Simulation summary

crystal & system & theory & remark & result \\
\hline
association complex formed by Ti(CH3)Cl3 and AlCl3 in the gas phase before they exchange ligands to yield TiCl4 and Al(CH3)Cl2 & S = 0 & ωB97X-D3(BJ) & - & distance between the Al and C atoms that become bonded in the reaction 4.00 angstrom; Al-C Mayer bond order (bond formed by the reaction) 0.00 \\
transition state of the gas-phase protolysis Al(CH3CH(CH3)O)(CH3)I + HI → Al(CH3CH(CH3)O)I2 + CH4 & along the singlet reaction coordinate & ωB97X-D3(BJ) & - & distance between the Al and C atoms of the bond being broken 2.01 angstrom; order of the breaking aluminum-carbon bond from Mayer analysis 0.90; distance between the H and I atoms of the bond being broken 1.77 angstrom; order of the breaking hydrogen-iodine bond from Mayer analysis 0.63; length of the developing aluminum–iodine bond 2.78 angstrom; Mayer bond order of the developing aluminum–iodine bond 0.49 \\
the reactant complex of the gas-phase ligand exchange Mo(CH2CHCH2)Cp(CO)2 + Al(C2H5)3 → Mo(C2H5)Cp(CO)2 + Al(CH2CHCH2)(C2H5)2 & singlet & ωB97X-D3(BJ) & - & distance between the Al and C atoms that become bonded in the reaction 2.58 angstrom; Al-C Mayer bond order (bond formed by the reaction) 0.32 \\
transition state of the gas-phase ligand exchange Rh(EtCp)(CO)2 + AlCl3 → RhCl(CO)2 + Al(EtCp)Cl2 & S = 0 pathway, step 2 of 2 & ωB97X-D3(BJ) & - & distance between the Al and C atoms that become bonded in the reaction 1.99 angstrom; Al-C Mayer bond order (bond formed by the reaction) 1.07 \\
intermediate of the gas-phase ligand exchange AlH(CH3CH(CH3)O)(CH3) + AlH3 → AlH2(CH3CH(CH3)O) + AlH2(CH3) & singlet state, old and new bonds both present & ωB97X-D3(BJ) & - & distance between the Al and C atoms whose bond is broken in the reaction 2.13 angstrom; Mayer bond order of the reaction's scissile Al–C bond 0.58; distance between the Al and H atoms whose bond is broken in the reaction 1.72 angstrom; Mayer bond order of the reaction's scissile Al–H bond 0.48; distance between the Al and H atoms that become bonded in the reaction 1.73 angstrom; Al-H Mayer bond order (bond formed by the reaction) 0.45 \\
transition state of the gas-phase reaction Al(CH3CH(CH3)O)(CH3)2 + Si(OH)3(Si(OH)3) → Al(CH3CH(CH3)O)(Si(OH)3)(CH3) + Si(OH)3(CH3) & singlet path, step 1 of 2; second reactant: a molecular model of an oxygen vacancy, which is an Si-Si bond; surface modeled: silica & ωB97X-D3(BJ) & another of the model's groups binds in the highest saddle, which may lie too low & distance between the Al and C atoms whose bond is broken in the reaction 2.23 angstrom; Mayer bond order of the reaction's scissile Al–C bond 0.56; internuclear distance R(Si-Si) of the bond that undergoes scission 2.29 angstrom; Mayer index for the Si–Si bond that undergoes scission 0.91; distance between the Al and Si atoms that become bonded in the reaction 3.04 angstrom; Al-Si Mayer bond order (bond formed by the reaction) 0.03 \\
pre-reaction complex of the gas-phase ligand exchange AlH(CH$_{3}$)Cl + AlH$_{3}$ → AlH$_{2}$Cl + AlH$_{2}$(CH$_{3}$) & spin multiplicity 1 & ωB97X-D3(BJ) & - & distance between the Al and C atoms that become bonded in the reaction 3.94 angstrom; Al-C Mayer bond order (bond formed by the reaction) 0.00 \\